First-principles data

When an ordered monolayer of the thiol C6H6S (R-SH → RS* + H*, R = phenyl, H* on a surface anion) on pristine (1-102) face of the α polymorph of Al2O3 is calculated with optB88-vdW on rev-vdW-DF2 geometries (remark: not checked against measurements; a small difference, which magnifies errors), the reaction energy per added molecule (on going from 2.74 to 4.11 per nm², negative if favourable) is -1.2 eV. When an ordered monolayer of the amine C8H19N (R-NH2 → RNH2*, R = octyl) on clean Ag(111) single-crystal surface is calculated with optB88-vdW on rev-vdW-DF2 geometries (remark: not checked against measurements; a small difference, which magnifies errors; at one density or more, not every molecule is bonded to the surface), the reaction energy per added molecule (on going from 3.97 to 4.63 per nm², negative if favourable) is -1.3 eV and the reaction energy per added molecule (on going from 4.63 to 5.56 per nm², negative if favourable) is -2.1 eV. We ran BEEF-vdW on rev-vdW-DF2 geometries on an ordered monolayer of the phosphonic acid C12H27O3P (R-PO(OH)2 → RPO3H* + ½ H2, R = dodecyl) on bare Re(0001) (remark: not checked against measurements; a small difference, which magnifies errors) and found that its reaction energy per added molecule (on going from 3.81 to 4.36 per nm², negative if favourable) is -2.6 eV and its reaction energy per added molecule (on going from 4.36 to 5.08 per nm², negative if favourable) is -1.0 eV. We ran r2SCAN+rVV10 on rev-vdW-DF2 geometries on an ordered monolayer of the phosphonic acid C11H23O3P (R-PO(OH)2 → RPO3H* + H*, R = undec-10-enyl, H* on a surface anion) on bare rutile SnO2(110) (remark: not checked against measurements; sensitive to the slab's thickness; a small difference, which magnifies errors; at one density or more, a proton has passed between the heads, so the equation gives their average form; at one density or more, protons moved, so the layer isn't quite the equation's product) and found that its reaction energy per added molecule (on going from 2.33 to 3.11 per nm², negative if favourable) is -3.0 eV. When an ordered monolayer of the alcohol C8H18O (R-OH → RO* + ½ H2, R = octyl) on clean Au(111) single-crystal surface is calculated with optB88-vdW on rev-vdW-DF2 geometries (remark: not checked against measurements; without the herringbone reconstruction; a small difference, which magnifies errors), the reaction energy per added molecule (on going from 3.92 to 4.58 per nm², negative if favourable) is -0.7 eV and the reaction energy per added molecule (on going from 4.58 to 5.49 per nm², negative if favourable) is 0.1 eV. We ran r2SCAN+rVV10 on rev-vdW-DF2 geometries on an ordered monolayer of the carboxylic acid C11H5F17O2 (R-COOH → RCOO* + ½ H2, R = 1H,1H,2H,2H-perfluorodecyl) on uncoated ZrN(100) substrate (remark: not checked against measurements; a small difference, which magnifies errors) and found that its reaction energy per added molecule (on going from 2.73 to 3.18 per nm², negative if favourable) is -3.6 eV and its reaction energy per added molecule (on going from 3.18 to 3.82 per nm², negative if favourable) is -4.0 eV. We ran r2SCAN+rVV10 on rev-vdW-DF2 geometries on an ordered monolayer of the thiol C2H6S (R-SH → RS* + ½ H2, R = ethyl) on clean Ir(111) single-crystal surface (remark: not checked against measurements; a thicker slab probably binds a little more strongly; a small difference, which magnifies errors) and found that its reaction energy per added molecule (on going from 3.93 to 4.49 per nm², negative if favourable) is -1.7 eV and its reaction energy per added molecule (on going from 4.49 to 5.24 per nm², negative if favourable) is -1.3 eV.